We ran r2SCAN+rVV10 with HSE06 band edges on the Fd-3m C(100)/I-42d MgSiAs2(001) heterojunction and found that its barrier height for holes going from the film to the substrate is -1.20 eV and its barrier height for electrons going from the substrate to the film is 2.35 eV.
We ran r2SCAN with HSE06 band edges on a vanadium-for-Al substitution in BABF (BaAl(BO3)F2) in #190 and found that its (−1/−2) defect level above the top of the valence band is 8.08 eV and its (−1/−2) defect level below the bottom of the conduction band is 0.23 eV.
We ran r2SCAN+rVV10 with HSE06 band edges on the Pbcn BiVO4(010)/P4_32_12 ZnP2(001) heterojunction (remark: this method missed its lab check) and found that its barrier height for electrons going from the substrate to the film is -0.90 eV.
We ran DFT (r2SCAN) on La3PtZn3 in #44 and found that its Vzz(Pt) is 41.2 ×10²¹ V/m² and its ηQ(Pt) is 0.02.